DFT results

Calculations on the TS for the homogeneous vapor-phase exchange of ligands that converts SiH₂ICH₂CH₃ and Zn(C₂H₅)₂ into SiH₂(CH₂CH₃)₂ and Zn(C₂H₅)I (via the spin-singlet route) with ωB97X-D3(BJ) yield an imaginary frequency magnitude of 253 cm^-1, a Si–Zn distance for the extra bond between the two reactants of 2.56 Å, a Si–Zn Mayer BO (additional inter-reactant bond) of 0.25, a H–Zn distance for the extra bond between the two reactants of 2.18 Å, a H–Zn Mayer BO (additional inter-reactant bond) of 0.12 and a Hirshfeld charge of the first reactant fragment of -0.06 e.